DFT results

Compound, Case, Functional, Remark, ⁶⁹Ga nuclear quadrupole coupling eQV_zz/h [MHz], EFG asymmetry parameter η, ∫(ρ↑ − ρ↓) dV over the atom's Voronoi cell [electrons], Atomic s spin population ρ_s (PAW sphere) [electrons], Integrated p spin density inside the atomic PAW sphere [electrons], Atomic d spin population ρ_d (PAW sphere) [electrons]
alpha-GaN, "lithium–manganese complex (Li_Ga–Mn_Ga), charge +1, spin 1/2, about Cs symmetry, nucleus: Ga with 4 N at 1.93 to 1.95 Å, 5.19 Å from the atom with the most spin", HSE06 hybrid DFT, the ground state is unsure; may not be the lowest state of this charge; may be spin-contaminated, 12.4, 0.12, 0.004, 0.005, 0.010, -0.009